V_O–F complex near the Si(001)/Si$_4$O$_5$N$_2$ interface, 1.5 Å from interface 1 on the amorphous Si$_4$O$_5$N$_2$ side by TASK (remark: one site in one model; one charge is only metastable; the passivant doesn't stay bonded at the defect; its rebonding leaves an atom further out short of a bond; the same calculation in HSE06 missed its lab check) → Fermi energy relative to the Si VBM at which charge states +1 and 0 are equally stable 1.18 eV
interstitial O near the interfaces of HfO$_2$ on an interfacial SiO$_2$ layer on Si(001), 0.1 Å into the amorphous SiO2 from interface 2, the first interface of SiO2 with HfO2, bonded to 1 Hf + 1 O + 1 Si at charge 0, bonded to 1 Hf + 1 Si at charge -2 by TASK (remark: one site in one model; one charge is only metastable; the defect moves or rebonds away from this site; its depth differs with its charge; the same calculation in HSE06 missed its lab check) → Fermi energy relative to the Si VBM at which charge states 0 and -2 are equally stable -2.42 eV, Fermi energy relative to the Si VBM at which charge states -1 and -2 are equally stable -3.86 eV
P on Si's site with added H near the interface of SiO2 on Si(001), 7.8 Å into the Si from interface 1 by r2SCAN (remark: one site in one model; a metastable level in HSE06; the passivant doesn't stay bonded at the defect; the same calculation in HSE06 missed its lab check) → Fermi energy relative to the Si VBM at which charge states +2 and +1 are equally stable 0.06 eV, Fermi energy relative to the Si VBM at which charge states +1 and 0 are equally stable 0.03 eV
substitutional P on the Si site near the Si(001) surface covered with HfO$_2$, 0.4 Å below the upper HfO$_2$/Si(001) interface (interface 1), in the Si by TASK (remark: one site in one model; one charge is only metastable; the same calculation in HSE06 missed its lab check) → Fermi energy relative to the Si VBM at which charge states 0 and -1 are equally stable -0.19 eV
Si vacancy with added H near the interface of Si$_3$N$_4$ on Si(001), at a depth of 3.8 Å in the Si from interface 1 by r2SCAN (remark: one site in one model; one charge is only metastable; the passivant doesn't stay bonded at the defect; includes a wider rearrangement of the stack; its rebonding leaves an atom further out short of a bond; the same calculation in HSE06 missed its lab check) → Fermi energy relative to the Si VBM at which charge states +3 and +2 are equally stable -0.65 eV, Fermi energy relative to the Si VBM at which charge states +2 and +1 are equally stable -0.33 eV
N vacancy close to the Si(001)/Si$_2$N$_2$O interface, 1.4 Å from interface 1 in a-Si$_2$N$_2$O, coordinated by 3 Si by TASK (remark: one site in one model; one charge is only metastable; includes a wider rearrangement of the stack; the same calculation in HSE06 missed its lab check) → Fermi energy relative to the Si VBM at which charge states +1 and -1 are equally stable 1.08 eV
an O vacancy with added 2 H near the interface of Hf0.5Zr0.5O2/SiO2 on Si(001), 0.1 Å into the amorphous Hf0.5Zr0.5O2 from interface 2, the first interface of SiO2 with Hf0.5Zr0.5O2 by HISS (remark: one site in one model; includes a wider rearrangement of the stack; the same calculation in HSE06 missed its lab check) → Fermi energy relative to the Si VBM at which charge states +2 and 0 are equally stable 0.40 eV
silicon vacancy close to the Si(001)/Al$_2$O$_3$ interface, at a depth of 8.6 Å in the Si from interface 1, between its upper (001) surface and Al$_2$O$_3$, site bound to 4 Si by HISS (remark: one site in one model; a nearby site is lower; a lower state of another sort isn't counted; the same calculation in HSE06 missed its lab check) → Fermi energy relative to the Si VBM at which charge states +1 and 0 are equally stable 0.52 eV